Relaxed structures from a DFT study of Fe on Ga's site near the interface of amorphous Al2O3 on amorphous InGaZnO4

They can include metastable forms and reference structures, such as a clean host or a free molecule. Learned potentials proposed many of the starting structures, and made any amorphous part.

A periodic cell (Al52FeGa19In20O158Zn20, charge +1), relaxed in r2SCAN:
270
Lattice="11 0 0 0 11 0 0 0 25.6374" pbc="T T T"
O 7.57 9.438 0.216
O 0.289 9.872 0.247
Fe 8.34 3.79 0.379
In 2.606 3.909 0.483
Zn 6.879 0.187 0.665
Zn 3.544 0.52 0.675
O 5.724 7.14 0.672
O 8.934 5.273 1.04
In 9.411 9.059 1.04
Ga 5.676 5.253 1.099
In 3.602 7.498 1.081
O 1.417 7.694 1.119
O 5.732 3.204 1.196
In 0.003 6.133 1.16
O 3.816 5.37 1.33
O 9.066 2.725 1.533
O 3.345 9.78 1.582
O 0.286 0.911 1.741
O 2.99 2.162 1.656
Zn 0.077 2.802 1.683
Zn 1.477 9.595 1.85
O 0.82 4.447 2.208
O 5.776 0.24 2.338
O 9.653 7.449 2.502
O 8.787 10.506 2.493
Ga 5.81 2.07 2.574
O 6.398 5.519 2.872
Zn 8.409 5.851 3.031
O 4.308 7.673 3.094
Ga 10.346 0.205 3.15
Ga 2.849 1.994 3.469
Zn 8.885 2.842 3.544
O 0.407 9.66 3.496
In 4.27 9.853 3.488
O 7.232 1.998 3.729
O 1.079 6.684 3.67
O 4.61 2.624 3.904
Zn 4.999 4.651 3.996
Ga 1.318 4.845 3.988
Ga 10.74 7.911 3.961
O 2.875 0.312 4.14
O 9.342 4.542 4.225
In 7.376 10.877 4.152
O 1.601 2.976 4.348
Zn 2.894 7.076 4.285
In 6.019 7.301 4.325
O 10.101 1.442 4.482
O 6.015 9.364 4.486
O 3.202 5.139 4.56
O 7.929 6.86 4.991
O 2.964 8.793 5.133
Zn 1.599 10.134 5.059
O 6.196 4.17 5.52
O 8.781 10.059 5.509
Ga 5.658 2.393 5.56
Zn 0.133 2.917 5.691
O 10.641 8.075 5.748
O 6.577 0.884 5.932
O 0.836 4.9 5.896
In 8.292 4.944 5.982
O 5.032 6.785 6.133
In 2.773 4.057 6.413
In 9.757 0.542 6.546
O 4.089 2.316 6.6
In 8.677 8.223 6.619
O 0.822 10.733 6.733
Zn 0.286 6.525 6.769
O 9.668 2.646 6.996
In 3.879 8.283 6.953
Zn 2.701 0.912 7.131
O 1.465 2.531 7.201
O 4.129 10.387 7.319
Zn 5.648 5.393 7.406
O 9.397 6.272 7.387
O 1.733 7.676 7.618
In 6.343 10.812 7.675
O 7.408 4.438 7.81
O 7.012 8.79 7.778
Ga 0.804 9.29 7.926
O 3.993 4.504 8.036
O 8.414 0.411 8.19
In 8.062 2.56 8.533
O 6.048 1.88 8.632
Ga 4.381 2.711 8.578
O 10.097 9.018 8.601
In 0.233 3.066 8.834
Zn 8.516 5.526 9.045
O 3.311 1.162 9.118
O 4.188 8.314 9.056
Ga 3.864 10.206 9.238
O 5.928 6.111 9.284
O 1.941 9.761 9.362
O 10.931 1.095 9.471
Zn 2.248 7.583 9.588
O 9.426 3.818 9.65
In 6.307 8.15 9.665
O 5.694 10.388 9.804
O 1.686 3.926 10.015
Zn 1.626 0.526 10.104
Ga 9.981 7.917 10.147
In 9.335 10.976 10.078
O 8.311 7.084 10.231
O 4.527 3.422 10.394
Ga 4.699 5.287 10.361
O 0.478 6.928 10.38
Zn 6.081 1.271 10.551
O 8.029 1.557 10.595
O 3.204 6.405 10.773
Ga 2.866 3.031 11.206
O 9.757 9.379 11.318
In 1.192 5.345 11.621
O 2.16 1.42 11.673
In 9.173 2.879 11.747
O 3.409 9.364 11.794
O 5.441 5.931 12.028
Zn 7.535 6.313 11.986
Ga 4.239 7.513 11.97
O 5.919 8.483 11.96
O 5.205 1.224 12.234
O 10.964 3.672 12.271
O 8.125 4.57 12.403
Zn 5.014 10.327 12.398
O 2.824 4.247 12.557
O 10.099 1.045 12.702
Ga 0.916 1.281 13.003
Ga 9.813 8.972 13.139
O 8.328 7.77 13.236
Ga 2.302 9.123 13.287
Zn 4.35 4.903 13.44
O 0.559 8.295 13.414
O 3.262 7.369 13.496
O 0.557 5.64 13.649
Ga 5.934 2.046 13.669
O 7.792 2.196 13.731
Ga 6.712 8.453 13.775
O 1.558 10.771 13.846
O 5.878 3.849 14.015
Al 0.072 4.007 14.07
Al 7.751 4.077 14.056
O 6.269 10.207 14.055
O 0.957 2.489 14.34
O 9.518 9.96 14.643
Al 0.656 7.014 14.66
In 9.318 1.086 14.769
O 9.437 3.793 14.84
O 7.485 5.601 15.034
O 3.152 9.268 15.074
O 5.745 7.624 15.216
O 4.137 5.72 15.339
Al 3.662 7.537 15.313
O 5.325 1.465 15.359
Al 1.981 10.487 15.573
O 1.995 6.8 15.746
O 10.24 7.281 15.658
Al 6.195 10.948 15.659
O 3.087 3.423 15.813
Al 5.84 5.715 15.815
Al 8.666 6.528 16.031
Al 1.429 2.535 16.073
O 0.68 4.28 16.051
Al 2.466 5.069 16.08
O 7.83 0.351 16.209
Al 9.86 9.02 16.154
O 2.285 1.019 16.294
O 8.188 8.269 16.346
O 0.542 9.702 16.323
Al 4.617 2.786 16.39
O 10.55 1.884 16.496
Al 9.833 3.589 16.656
O 5.762 4.124 16.758
O 5.554 9.77 16.79
Al 6.524 8.234 16.925
O 8.09 2.842 17.246
O 8.953 5.175 17.182
O 3.975 7.689 17.293
O 6.656 6.404 17.365
Al 7.29 4.359 17.609
O 2.793 10.217 17.73
Al 7.904 1.181 17.764
O 4.336 1.978 17.922
O 2.528 5.218 17.86
Al 4.227 9.329 17.858
Al 1.058 9.636 18.019
Al 2.682 1.093 18.132
O 1.564 2.598 18.05
Al 2.738 6.893 18.317
O 10.166 9.139 18.404
O 10.35 3.549 18.483
O 1.392 8 18.521
O 6.5 0.553 18.648
Al 10.894 1.798 18.595
O 9.323 0.833 18.745
Al 1.163 4.311 18.655
O 6.735 8.515 18.713
O 0.878 0.212 18.814
O 0.156 5.798 18.878
Al 9.479 5.099 19.141
Al 7.213 6.806 19.14
Al 10.71 7.501 19.172
O 7.498 4.784 19.32
O 8.963 6.89 19.276
Al 5.157 1.559 19.468
Al 9.488 10.306 19.609
O 4.565 9.368 19.654
Al 6.393 9.99 19.788
O 3.367 0.958 19.888
O 3.447 6.74 19.94
O 0.423 1.907 20.411
O 1.817 4.225 20.393
O 5.972 6.405 20.367
O 6.049 2.827 20.469
O 8.012 10.161 20.5
Al 0.975 0.206 20.69
Al 4.845 7.77 20.741
Al 6.22 4.644 20.801
O 5.592 0.385 20.884
O 9.815 4.803 20.872
O 0.115 7.628 20.912
O 2.119 9.799 20.864
Al 3.79 10.552 20.927
Al 2.925 5.462 21.046
O 10.459 10.347 21.045
Al 1.178 2.983 21.513
O 6.191 8.797 21.484
O 4.372 4.584 21.637
Al 10.976 5.988 21.653
Al 6.635 1.683 21.845
Al 1.695 8.215 21.752
O 3.603 8.153 22.032
O 1.73 6.254 22.102
Al 7.598 9.624 22.133
O 8.325 2.344 22.32
O 7.301 4.832 22.297
Al 9.055 4.153 22.356
O 0.983 0.482 22.517
O 2.612 2.523 22.564
O 0.044 3.65 22.683
Al 10.609 10.242 22.845
O 3.865 10.964 22.751
Al 4.135 3.376 22.912
O 6.99 0.105 23.019
O 9.848 5.975 23.044
O 9.066 9.075 22.995
O 5.622 2.422 23.131
Al 2.448 0.868 23.306
O 0.775 8.857 23.267
Al 4.178 7.841 23.642
Al 6.664 5.689 23.716
O 5.11 6.395 23.651
Al 5.345 10.803 23.732
Al 9.303 7.46 23.765
Al 8.71 1.736 23.956
O 10 0.519 24.216
O 7.633 7.107 24.236
O 5.366 9.092 24.252
O 9.27 3.559 24.416
Al 0.073 3.861 24.399
O 4.076 3.479 24.684
O 2.847 7.988 24.757
O 2.136 0.496 24.963
Al 5.733 2.646 25.033
Al 1.073 8.377 24.998
O 6.736 4.527 25.131
O 5.189 0.794 25.218
O 1.013 5.091 25.205
O 10.289 7.625 25.239
Al 6.563 8.166 25.192
O 7.498 1.943 25.255
O 0.601 2.525 25.401
Al 0.426 0.692 25.503

A periodic cell (Al52FeGa19In20O158Zn20, charge +1), relaxed in r2SCAN:
270
Lattice="11 0 0 0 11 0 0 0 25.6374" pbc="T T T"
O 7.61 9.398 0.208
O 0.324 9.981 0.218
In 2.551 3.943 0.41
Zn 3.573 0.599 0.674
Fe 7.967 3.55 0.69
O 5.748 7.249 0.672
Zn 6.608 10.858 0.787
Ga 5.706 5.401 1.048
O 8.585 5.108 1.084
In 3.622 7.563 1.056
O 1.465 7.804 1.135
In 9.454 9.136 1.081
O 6.158 3.168 1.226
O 3.848 5.392 1.242
In 0.077 6.227 1.255
Zn 10.888 2.936 1.525
O 3.138 2.275 1.627
O 3.398 9.846 1.554
O 0.326 1.034 1.692
O 8.97 2.613 1.728
Zn 1.522 9.727 1.814
O 0.745 4.463 2.239
O 5.667 0.278 2.364
O 9.655 7.422 2.497
Ga 5.881 2.06 2.641
O 8.826 10.5 2.604
O 6.339 5.581 2.879
Zn 8.367 5.831 3.005
Ga 10.407 0.306 3.109
O 4.317 7.725 3.085
Ga 2.882 2.027 3.418
O 0.419 9.696 3.455
In 4.3 9.887 3.5
O 1.086 6.693 3.628
Zn 8.887 2.802 3.708
O 7.203 1.956 3.901
O 4.642 2.662 3.888
Ga 10.758 7.935 3.942
Zn 4.983 4.686 4.015
Ga 1.289 4.838 3.994
O 2.872 0.337 4.087
O 9.274 4.565 4.229
Zn 2.894 7.11 4.266
In 6.039 7.348 4.318
O 1.674 2.981 4.368
In 7.543 10.884 4.397
O 10.129 1.451 4.496
O 6.095 9.414 4.45
O 3.181 5.178 4.554
O 7.943 6.921 5.01
Zn 1.608 10.144 5.01
O 3.001 8.819 5.144
O 6.18 4.18 5.535
Ga 5.713 2.374 5.562
Zn 0.138 2.759 5.67
O 10.687 8.051 5.728
O 8.893 10.127 5.789
O 0.784 4.832 5.872
In 8.249 5.004 5.975
O 6.614 0.885 6.084
O 5.069 6.779 6.12
In 2.754 3.991 6.342
O 4.1 2.272 6.558
Zn 0.295 6.472 6.728
In 8.731 8.217 6.692
O 0.954 10.671 6.757
In 3.93 8.26 6.962
In 9.907 0.418 7.053
Zn 2.746 0.847 7.102
O 9.697 2.543 7.096
O 1.473 2.474 7.178
Zn 5.619 5.352 7.396
O 9.413 6.242 7.382
O 4.173 10.342 7.376
O 1.812 7.564 7.584
O 7.412 4.426 7.806
O 6.996 8.761 7.809
In 6.359 10.797 7.809
Ga 0.89 9.166 7.863
O 3.947 4.47 7.992
O 10.157 8.898 8.443
O 8.357 0.364 8.495
Ga 4.328 2.689 8.534
In 8.019 2.553 8.553
O 6.001 1.889 8.653
In 0.217 3.057 8.779
Zn 8.516 5.522 9.032
O 3.277 1.139 9.1
O 4.196 8.264 9.088
O 10.863 0.995 9.268
O 5.906 6.055 9.287
Ga 3.844 10.153 9.29
O 1.936 9.692 9.356
O 9.438 3.836 9.647
Zn 2.246 7.513 9.574
In 6.302 8.102 9.671
O 5.631 10.397 9.924
Zn 1.567 0.503 9.983
O 1.645 3.889 10.008
Ga 9.976 7.938 10.059
O 8.305 7.084 10.207
O 4.484 3.38 10.38
Ga 4.679 5.244 10.369
O 0.454 6.914 10.356
In 9.32 0.218 10.476
Zn 5.958 1.398 10.576
O 7.892 1.764 10.685
O 3.172 6.349 10.788
Ga 2.823 2.982 11.189
O 9.745 9.357 11.264
O 2.082 1.365 11.594
In 1.185 5.329 11.606
In 9.137 3.057 11.716
O 3.412 9.339 11.781
O 5.405 5.892 12.032
Zn 7.489 6.37 11.98
Ga 4.218 7.481 11.971
O 5.92 8.424 11.976
O 5.152 1.218 12.283
O 10.966 3.652 12.288
Zn 5.061 10.303 12.299
O 10.07 1.004 12.424
O 8.105 4.661 12.464
O 2.794 4.173 12.566
Ga 0.863 1.225 12.937
Ga 9.809 8.929 13.07
O 8.309 7.778 13.237
Ga 2.299 9.127 13.274
Zn 4.334 4.84 13.436
O 0.55 8.278 13.378
O 3.241 7.365 13.493
O 0.553 5.615 13.624
Ga 5.949 2.009 13.695
O 7.818 2.195 13.745
Ga 6.694 8.451 13.801
O 1.494 10.746 13.845
O 5.875 3.814 14.019
Al 0.046 3.994 14.09
Al 7.724 4.091 14.087
O 6.273 10.21 14.056
O 0.762 2.361 14.341
O 9.519 10.005 14.531
Al 0.646 6.996 14.618
In 9.318 1.119 14.798
O 9.405 3.817 14.86
O 7.442 5.604 15.059
O 3.093 9.253 15.075
O 5.727 7.622 15.232
O 4.12 5.702 15.317
Al 3.63 7.526 15.308
O 5.344 1.458 15.391
O 10.199 7.274 15.571
Al 1.909 10.449 15.598
O 1.966 6.782 15.716
Al 6.201 10.935 15.673
O 3.054 3.385 15.766
Al 5.808 5.721 15.847
O 0.674 4.255 15.987
Al 2.451 5.049 16.037
Al 8.649 6.513 16.035
Al 9.816 9.016 16.002
Al 1.378 2.505 16.061
O 7.848 0.318 16.224
O 2.219 0.992 16.288
O 8.181 8.277 16.324
Al 4.586 2.772 16.397
O 0.441 9.694 16.365
O 10.503 1.89 16.521
Al 9.782 3.588 16.684
O 5.724 4.125 16.788
O 5.534 9.762 16.793
Al 6.517 8.235 16.938
O 8.058 2.833 17.234
O 8.935 5.176 17.192
O 3.954 7.679 17.259
O 6.655 6.404 17.386
Al 7.274 4.355 17.628
O 2.714 10.174 17.7
Al 7.896 1.173 17.78
O 2.516 5.223 17.805
Al 4.177 9.326 17.828
O 4.266 1.94 17.907
O 1.531 2.601 18.034
Al 2.615 1.052 18.133
Al 0.973 9.603 18.082
Al 2.736 6.885 18.307
O 10.318 3.545 18.507
O 1.379 7.961 18.55
O 6.476 0.55 18.637
Al 10.879 1.816 18.638
Al 1.186 4.322 18.641
O 10.202 9.118 18.602
O 6.778 8.518 18.709
O 0.859 0.236 18.834
O 9.312 0.851 18.777
O 0.148 5.76 18.926
Al 9.485 5.069 19.242
Al 7.23 6.812 19.156
O 7.501 4.728 19.348
O 8.963 6.842 19.348
Al 10.714 7.461 19.295
Al 5.084 1.51 19.449
O 4.566 9.347 19.604
Al 9.485 10.337 19.67
Al 6.391 9.979 19.778
O 3.327 0.875 19.878
O 3.51 6.753 19.899
O 1.98 4.258 20.29
O 5.972 6.388 20.338
O 5.946 2.799 20.431
O 0.468 1.968 20.46
O 7.994 10.206 20.512
Al 0.976 0.241 20.729
Al 4.877 7.78 20.706
Al 6.141 4.619 20.757
O 2.048 9.78 20.844
O 5.543 0.334 20.861
O 9.808 4.747 21.003
Al 3.003 5.509 21.032
O 0.112 7.498 21.023
Al 3.755 10.444 20.95
O 10.438 10.423 21.107
Al 1.393 3.042 21.444
O 6.241 8.767 21.436
O 4.412 4.611 21.664
Al 6.57 1.598 21.77
Al 1.67 8.213 21.765
Al 0.16 5.81 21.853
O 3.669 8.335 21.966
O 8.241 2.217 22.104
O 1.931 6.385 22.11
Al 7.617 9.613 22.131
Al 8.785 3.972 22.194
O 7.199 4.804 22.261
O 2.769 2.414 22.42
O 1.015 0.479 22.555
O 0.744 4.13 22.618
O 3.878 10.925 22.786
Al 4.167 3.352 22.886
Al 10.612 10.268 22.885
O 6.984 0.087 22.987
O 9.079 9.076 23.018
O 5.627 2.373 23.097
Al 2.493 0.877 23.298
O 10.157 6.01 23.302
O 0.766 8.877 23.292
O 5.145 6.554 23.603
Al 4.184 7.974 23.595
Al 6.63 5.716 23.68
Al 5.379 10.855 23.729
Al 8.797 1.834 23.803
O 9.422 3.536 23.822
Al 9.396 7.475 23.808
O 10.001 0.569 24.181
Al 0.031 4.207 24.208
O 7.693 7.075 24.187
O 5.412 9.157 24.26
O 4.065 3.42 24.666
O 2.871 8.09 24.738
O 2.164 0.682 24.98
Al 5.774 2.701 24.952
Al 1.091 8.447 25.018
O 7.577 2.2 25.075
O 6.524 4.591 25.081
Al 6.607 8.147 25.105
O 5.29 0.833 25.243
O 0.499 2.722 25.285
O 1.014 5.24 25.286
O 10.29 7.704 25.344
Al 0.432 0.841 25.45

A periodic cell (Al52FeGa19In20O158Zn20, charge +2, net moment 1 μB), relaxed in r2SCAN:
270
Lattice="11 0 0 0 11 0 0 0 25.6374" pbc="T T T"
O 7.566 9.446 0.205
O 0.28 9.869 0.257
Fe 8.171 3.637 0.41
In 2.568 3.924 0.497
Zn 6.852 0.166 0.673
Zn 3.536 0.51 0.681
O 5.705 7.173 0.656
In 9.399 9.057 1.046
O 8.856 5.201 1.099
Ga 5.712 5.309 1.073
In 10.912 6.097 1.138
In 3.571 7.474 1.087
O 1.381 7.655 1.12
O 6.017 3.238 1.201
O 3.854 5.342 1.323
O 9.057 2.699 1.575
O 3.329 9.777 1.588
O 3.11 2.189 1.655
Zn 0.028 2.832 1.688
O 0.33 0.93 1.756
Zn 1.463 9.554 1.853
O 0.872 4.456 2.187
O 5.775 0.261 2.342
O 9.637 7.453 2.502
O 8.785 10.534 2.475
Ga 5.82 2.088 2.583
O 6.379 5.554 2.875
Zn 8.404 5.794 2.988
Ga 10.355 0.214 3.13
O 4.286 7.672 3.091
Ga 2.852 2.005 3.456
O 0.395 9.66 3.499
In 4.253 9.853 3.489
Zn 8.887 2.839 3.582
O 1.062 6.687 3.707
O 7.224 2.014 3.766
O 4.617 2.653 3.894
Zn 4.985 4.674 3.979
Ga 1.324 4.85 3.982
Ga 10.719 7.912 3.964
In 7.363 10.88 4.134
O 2.884 0.334 4.154
O 9.356 4.539 4.245
O 1.607 2.981 4.349
Zn 2.876 7.089 4.289
In 6.019 7.303 4.304
O 10.116 1.442 4.479
O 6.006 9.365 4.473
O 3.199 5.153 4.571
O 7.923 6.865 4.998
Zn 1.591 10.154 5.047
O 2.953 8.81 5.13
Ga 5.669 2.413 5.544
O 6.183 4.199 5.524
O 8.767 10.052 5.477
Zn 0.154 2.937 5.706
O 10.629 8.09 5.76
O 6.557 0.885 5.922
O 0.844 4.903 5.908
In 8.293 4.962 5.98
O 5.035 6.798 6.126
In 2.785 4.082 6.423
In 9.756 0.545 6.485
O 4.101 2.342 6.604
In 8.654 8.218 6.587
O 0.817 10.75 6.731
Zn 0.276 6.529 6.758
In 3.873 8.288 6.937
O 9.703 2.641 7.017
Zn 2.708 0.932 7.119
O 1.487 2.557 7.236
O 4.12 10.395 7.31
Zn 5.654 5.385 7.371
O 9.392 6.28 7.405
O 1.725 7.687 7.615
In 6.329 10.809 7.649
O 7.416 4.416 7.801
O 7.025 8.801 7.78
Ga 0.804 9.301 7.912
O 8.411 0.41 8.121
O 3.997 4.519 8.071
In 8.06 2.536 8.51
O 6.048 1.872 8.641
Ga 4.387 2.708 8.576
O 10.107 9.05 8.642
In 0.209 3.062 8.84
Zn 8.501 5.508 9.047
O 4.184 8.312 9.046
O 3.313 1.167 9.126
Ga 3.858 10.211 9.22
O 5.955 6.115 9.256
O 1.943 9.773 9.357
O 10.923 1.117 9.542
Zn 2.264 7.617 9.575
O 9.384 3.772 9.694
In 6.31 8.153 9.65
O 5.686 10.369 9.788
In 9.348 10.885 9.951
Zn 1.63 0.536 10.111
O 1.605 3.908 10.127
O 8.327 7.071 10.239
Ga 9.994 7.906 10.167
Ga 4.71 5.288 10.307
O 4.517 3.428 10.4
O 0.512 6.951 10.395
Zn 6.075 1.219 10.537
O 8.026 1.431 10.572
O 3.22 6.407 10.759
Ga 2.881 3.029 11.228
O 9.769 9.38 11.324
In 1.311 5.443 11.642
O 2.167 1.422 11.695
In 9.075 2.762 11.746
O 3.413 9.354 11.808
O 5.466 5.921 11.993
Zn 7.543 6.314 11.979
Ga 4.265 7.516 11.961
O 5.931 8.484 11.961
O 5.205 1.222 12.226
O 10.801 3.787 12.342
O 8.228 4.586 12.418
Zn 5.014 10.324 12.408
O 2.826 4.25 12.586
O 10.163 1.125 12.749
Ga 0.986 1.224 13.067
Ga 9.814 8.958 13.13
O 8.332 7.762 13.236
Ga 2.317 9.101 13.303
Zn 4.381 4.92 13.426
O 0.568 8.289 13.414
O 3.275 7.329 13.478
O 0.513 5.651 13.618
Ga 5.945 2.046 13.652
O 7.814 2.196 13.683
Ga 6.723 8.457 13.778
O 1.589 10.74 13.903
O 5.919 3.856 13.964
Al 7.775 4.089 14.065
O 6.276 10.212 14.054
Al 0.072 4.049 14.197
O 1.006 2.547 14.291
O 9.529 9.964 14.626
Al 0.646 7.017 14.663
In 9.323 1.084 14.783
O 9.423 3.786 14.88
O 7.495 5.612 15.028
O 3.182 9.239 15.066
O 5.752 7.626 15.214
O 5.344 1.48 15.346
O 4.16 5.711 15.337
Al 3.682 7.519 15.306
Al 2.033 10.45 15.641
O 2.005 6.783 15.712
O 10.234 7.271 15.663
Al 6.195 10.952 15.658
O 3.1 3.425 15.816
Al 5.858 5.728 15.82
O 0.695 4.3 16.013
Al 1.442 2.545 16.062
Al 2.496 5.072 16.085
Al 8.654 6.533 16.059
Al 9.865 9.021 16.139
O 7.833 0.356 16.205
O 2.289 1.031 16.28
O 8.192 8.286 16.343
O 0.544 9.686 16.328
Al 4.626 2.784 16.393
O 10.563 1.894 16.461
Al 9.79 3.561 16.692
O 5.776 4.125 16.743
O 5.548 9.774 16.786
Al 6.529 8.248 16.928
O 8.943 5.163 17.191
O 8.084 2.829 17.262
O 3.977 7.675 17.294
O 6.676 6.414 17.358
Al 7.284 4.351 17.625
O 2.782 10.203 17.663
Al 7.902 1.165 17.776
O 4.337 1.974 17.916
O 2.527 5.22 17.861
Al 4.223 9.321 17.855
O 1.561 2.611 18.039
Al 1.041 9.629 18.032
Al 2.676 1.098 18.127
Al 2.745 6.891 18.336
O 10.176 9.141 18.422
O 10.347 3.541 18.484
O 1.399 7.996 18.524
O 6.496 0.545 18.646
Al 10.906 1.799 18.615
O 9.338 0.824 18.734
Al 1.165 4.317 18.671
O 6.735 8.521 18.712
O 0.903 0.223 18.805
O 0.15 5.798 18.856
Al 9.477 5.105 19.144
Al 7.211 6.813 19.148
Al 10.713 7.498 19.176
O 7.492 4.787 19.326
O 8.962 6.894 19.271
Al 5.152 1.553 19.468
O 4.55 9.366 19.646
Al 9.481 10.303 19.62
Al 6.383 9.986 19.797
O 3.364 0.947 19.872
O 3.438 6.736 19.959
O 0.425 1.911 20.412
O 1.8 4.231 20.408
O 5.959 6.408 20.359
O 6.042 2.827 20.46
O 8.004 10.173 20.502
Al 0.976 0.21 20.696
Al 6.205 4.644 20.798
Al 4.834 7.771 20.754
O 5.582 0.384 20.881
O 9.826 4.81 20.868
O 0.115 7.626 20.912
O 2.108 9.802 20.855
Al 3.781 10.548 20.93
O 10.458 10.355 21.047
Al 2.915 5.462 21.068
Al 1.153 2.99 21.533
O 6.187 8.804 21.472
O 4.364 4.58 21.645
Al 10.972 5.997 21.669
Al 6.629 1.69 21.841
Al 1.687 8.224 21.759
O 3.589 8.187 22.031
O 1.724 6.259 22.122
Al 7.591 9.633 22.136
O 8.319 2.361 22.317
Al 9.044 4.172 22.347
O 7.293 4.845 22.275
O 0.982 0.488 22.516
O 2.589 2.542 22.581
O 0.002 3.639 22.7
O 3.855 10.985 22.748
Al 4.117 3.384 22.929
Al 10.608 10.247 22.851
O 6.982 0.118 23.013
O 9.822 5.976 23.04
O 9.062 9.086 22.99
O 5.605 2.423 23.124
Al 2.438 0.881 23.316
O 0.765 8.857 23.272
O 5.086 6.427 23.609
Al 4.157 7.87 23.646
Al 6.64 5.719 23.677
Al 5.335 10.828 23.728
Al 9.283 7.468 23.758
Al 8.731 1.741 23.937
O 10.009 0.524 24.22
O 7.605 7.135 24.203
O 5.35 9.119 24.245
Al 0.04 3.857 24.419
O 9.244 3.547 24.468
O 4.067 3.464 24.711
O 2.832 7.994 24.768
O 2.135 0.499 24.97
Al 5.718 2.653 25.005
Al 1.051 8.361 25.008
O 6.686 4.556 25.063
O 5.187 0.812 25.224
O 7.488 1.927 25.224
O 0.982 5.103 25.192
O 10.26 7.625 25.235
Al 6.55 8.189 25.174
O 0.608 2.534 25.417
Al 0.435 0.695 25.526
